{"formula": "YSc2AlN4", "sg": "Pmm2", "xc": "r2SCAN", "remark": "doubtful: the cell and its end members may not have kept one structure", "energy of mixing from YSc3N4 and YAl3N4 in the Pmmm structure [meV/atom]": 75.49}
{"formula": "YScAl2N4", "sg": "Pmmm", "xc": "LDA", "remark": "doubtful: it includes the strain energy of another functional's geometry", "energy of mixing from YSc3N4 and YAl3N4 in the Pmmm structure [meV/atom]": 144.3}